Computed values

We ran r2SCAN+SOC on tetragonal TiIr and found that its basal-plane ρλ is 7.808 10⁻¹⁶ Ω m² and its out-of-plane (c-axis) ρλ product is 5.396 10⁻¹⁶ Ω m².

When Ti3MoNi2 in P4/mmm is calculated with GGA-PBEsol, the basal-plane ρλ is 6.958 10⁻¹⁶ Ω m², the out-of-plane (c-axis) ρλ product is 13.93 10⁻¹⁶ Ω m², the Poisson's ratio νH in the Hill approximation is 0.369, the polycrystalline longitudinal sound velocity is 5.783 km s⁻¹, the shear sound speed (polycrystalline) is 2.631 km s⁻¹ and the elastic Debye temperature θD is 367.6 K.

We ran r²SCAN on Ag2CuSn in P4/mmm, #123 and found that its basal-plane ρλ is 9.043 10⁻¹⁶ Ω m² and its out-of-plane (c-axis) ρλ product is 9.395 10⁻¹⁶ Ω m².

We ran AM05 on MoRuSi in I4mm, #107 and found that its basal-plane ρλ is 8.514 10⁻¹⁶ Ω m² and its out-of-plane (c-axis) ρλ product is 15.47 10⁻¹⁶ Ω m².

We ran GGA-PBEsol on AlZr3 in P-6m2, #187 (on the lattice of MgZr3) and found that its basal-plane ρλ is 10.67 10⁻¹⁶ Ω m² and its out-of-plane (c-axis) ρλ product is 12.92 10⁻¹⁶ Ω m².

When YCuIn3 in I4mm, #107 is calculated with GGA-PBEsol, the basal-plane ρλ is 21.73 10⁻¹⁶ Ω m², the out-of-plane (c-axis) ρλ product is 45.67 10⁻¹⁶ Ω m², the Poisson's ratio νH in the Hill approximation is 0.301, the polycrystalline longitudinal sound velocity is 4.008 km s⁻¹, the shear sound speed (polycrystalline) is 2.136 km s⁻¹ and the elastic Debye temperature θD is 253.4 K.

When Hf2Ag in I4/mmm, #139 is calculated with GGA-PBEsol, the basal-plane ρλ is 19.52 10⁻¹⁶ Ω m² and the out-of-plane (c-axis) ρλ product is 17.84 10⁻¹⁶ Ω m².

We ran DFT-LDA on MoRhAl in I4mm, #107 and found that its basal-plane ρλ is 12.08 10⁻¹⁶ Ω m² and its out-of-plane (c-axis) ρλ product is 27.89 10⁻¹⁶ Ω m².

When rocksalt HfN in Fm-3m, #225 (+0.8% uniaxial strain along [111]) is calculated with r2SCAN+SOC, the basal-plane ρλ is 6.779 10⁻¹⁶ Ω m², the out-of-plane (c-axis) ρλ product is 6.808 10⁻¹⁶ Ω m², the strain energy per atom is 0.698 meV atom⁻¹ and the uniaxial stress σ (positive in tension) is 2.484 GPa.

We ran r²SCAN on RhCu2Al in P4/mmm, #123 and found that its basal-plane ρλ is 10.29 10⁻¹⁶ Ω m² and its out-of-plane (c-axis) ρλ product is 26.07 10⁻¹⁶ Ω m².

We ran AM05 on NiAs-type AuSn and found that its basal-plane ρλ is 10.42 10⁻¹⁶ Ω m² and its out-of-plane (c-axis) ρλ product is 11.98 10⁻¹⁶ Ω m².

When Pt2CdZn in P4/mmm, #123 is calculated with GGA-PBEsol, the basal-plane ρλ is 12.53 10⁻¹⁶ Ω m² and the out-of-plane (c-axis) ρλ product is 9.144 10⁻¹⁶ Ω m².

When Zr2CuAl in I4/mmm, #139 is calculated with r²SCAN, the basal-plane ρλ is 15.85 10⁻¹⁶ Ω m² and the out-of-plane (c-axis) ρλ product is 17.08 10⁻¹⁶ Ω m².

We ran GGA-PBEsol on SrHfAu2Ga2 in P-6m2, #187 and found that its basal-plane ρλ is 22.99 10⁻¹⁶ Ω m², its out-of-plane (c-axis) ρλ product is 25.49 10⁻¹⁶ Ω m², its Poisson's ratio νH in the Hill approximation is 0.275, its polycrystalline longitudinal sound velocity is 3.709 km s⁻¹, its shear sound speed (polycrystalline) is 2.067 km s⁻¹ and its elastic Debye temperature θD is 248.6 K.

When V2ZnCu in P4mm, #99 (on the lattice of V2AuCu) is calculated with GGA-PBEsol, the basal-plane ρλ is 6.009 10⁻¹⁶ Ω m² and the out-of-plane (c-axis) ρλ product is 18.28 10⁻¹⁶ Ω m².

When Al (-2.4% uniaxial strain along [111]) is calculated with OFR2, the basal-plane ρλ is 5.056 10⁻¹⁶ Ω m² and the out-of-plane (c-axis) ρλ product is 5.483 10⁻¹⁶ Ω m².

We ran r²SCAN on InNi2Sn in P4/mmm and found that its basal-plane ρλ is 12.13 10⁻¹⁶ Ω m² and its out-of-plane (c-axis) ρλ product is 10.74 10⁻¹⁶ Ω m².

We ran GGA-PBEsol on Sr2RuGa in R3m and found that its basal-plane ρλ is 15.89 10⁻¹⁶ Ω m², its out-of-plane (c-axis) ρλ product is 16.39 10⁻¹⁶ Ω m², its Poisson's ratio νH in the Hill approximation is 0.344, its polycrystalline longitudinal sound velocity is 2.925 km s⁻¹, its shear sound speed (polycrystalline) is 1.426 km s⁻¹ and its elastic Debye temperature θD is 150.7 K.

When PdPt3 in I4/mmm is calculated with GGA-PBEsol, the basal-plane ρλ is 4.231 10⁻¹⁶ Ω m² and the out-of-plane (c-axis) ρλ product is 4.826 10⁻¹⁶ Ω m².

We ran GGA-PBEsol on YCo2BGe in I4mm and found that its basal-plane ρλ is 18.21 10⁻¹⁶ Ω m², its out-of-plane (c-axis) ρλ product is 6.728 10⁻¹⁶ Ω m², its Poisson's ratio νH in the Hill approximation is 0.222, its polycrystalline longitudinal sound velocity is 6.126 km s⁻¹, its shear sound speed (polycrystalline) is 3.662 km s⁻¹ and its elastic Debye temperature θD is 512.2 K.

We ran r²SCAN on Zr2GaN in R3m, #160 and found that its basal-plane ρλ is 14.51 10⁻¹⁶ Ω m² and its out-of-plane (c-axis) ρλ product is 24.58 10⁻¹⁶ Ω m².

We ran GGA-PBEsol on fcc Ir in Fm-3m (-2.25% uniaxial strain along [111], other dimensions held) and found that its basal-plane ρλ is 3.593 10⁻¹⁶ Ω m², its out-of-plane (c-axis) ρλ product is 3.793 10⁻¹⁶ Ω m², its strain energy per atom is 17.56 meV atom⁻¹ and its uniaxial stress σ (positive in tension) is -18.57 GPa.

We ran GGA-PBEsol on NbRu4Mo in P-6m2, #187 and found that its basal-plane ρλ is 17.12 10⁻¹⁶ Ω m², its out-of-plane (c-axis) ρλ product is 10.18 10⁻¹⁶ Ω m², its Poisson's ratio νH in the Hill approximation is 0.317, its polycrystalline longitudinal sound velocity is 6.309 km s⁻¹, its shear sound speed (polycrystalline) is 3.268 km s⁻¹ and its elastic Debye temperature θD is 447.5 K.

We ran GGA-PBEsol on TaAu3Al2 in P4/mmm and found that its basal-plane ρλ is 10.37 10⁻¹⁶ Ω m², its out-of-plane (c-axis) ρλ product is 14.05 10⁻¹⁶ Ω m², its Poisson's ratio νH in the Hill approximation is 0.408, its polycrystalline longitudinal sound velocity is 3.832 km s⁻¹, its shear sound speed (polycrystalline) is 1.509 km s⁻¹ and its elastic Debye temperature θD is 201.2 K.